[LAK ΔSCF on r2SCAN geometries] a-In-Zn-O (cation ratio In:Zn = 1:5), Zn atom (with a share of the trapped electrons; neighbours O at 1.95 and 2.00 Å; nearest metal Zn at 2.37 Å; 4.43 Å from the defect) at interstitial H (charge -1; as a hydroxyl; nearest metals Zn at 2.4 Å, Zn at 2.5 Å, Zn at 2.7 Å, Zn at 2.8 Å and Zn at 2.8 Å) (remark: not checked against measurements; a learned potential made the glass; it may ionize in a larger cell; metals trap two of the electrons, and in HSE06 such forms are almost never as stable as charge +1; without the cell's charged background, about 0.2 eV higher per unit of positive charge): core-level Zn 2p binding-energy shift (relative to its element's mean in the defect-free film) = 0.21 eV